Calculated properties

| crystal | symmetry | case | theory | remark | result |
|---|---|---|---|---|---|
| Si(100)-(2×1), with one H on each dimer atom | - | band of the antisymmetric deformation of CH3 bonded to Si (6 modes per cell) at the reacting site after the step Si-H* + SiMe3(NMe2) → Si-SiMe3* + HNMe2, 1.2 nm² cell | r2SCAN+rVV10 | the product may have lower forms | intensity-weighted mean harmonic frequency 1436 cm-1; ω_harm (D in place of H) 1037 cm-1 |
| quartz (O2Si) | P3221, no. 154 | (H_i + B_Si) complex, charge 0, C1 symmetry, local vibrational mode: the highest of 7, mainly a stretch of O-H | r2SCAN meta-GGA | - | harmonic vibrational frequency 3719 cm-1; wavenumber ν̃ in the harmonic approximation for ²H on the defect's H site 2708 cm-1; harmonic vibrational frequency with ¹⁸O substituted for ¹⁶O at an O site 0.97 Å from the defect H atom 3707 cm-1 |
| amorphous Si3N4 surface terminated with 4.3 NH2 and 4.3 NH groups per nm² | - | band of the antisymmetric N-H stretch of weakly hydrogen-bonded NH2 bonded to Si (mixed with the symmetric N-H stretch of hydrogen-bonded NH2 bonded to Si; one mode per cell), computational cell 1.2 nm² in area | DFT (PBEsol) | such values missed their lab check in r2SCAN+rVV10; one small patch, and a learned potential made the glass | harmonic frequency 3403 cm-1 |